Computed values

Calculations on a neutral vacant rhodium site (5-fold site) in LaRh2P2 (No. 139) (30 atoms per supercell) with HISS yield an electronic density of states near the Fermi level (within about 0.4 eV) of 0.292 states/eV per atom.

Calculations on substitutional antimony on the germanium site (9-fold site) in Zr5Ge3 (No. 69) (1 of 12 replaced) with r2SCAN yield a cell parameter a of 10.07 Å, a b-axis length of 10.09 Å, a unit cell dimension c of 12.61 Å, an average bond length at the dopant site (9 nearest neighbors) of 2.872 Å and a change in average atomic volume of 1.274 %.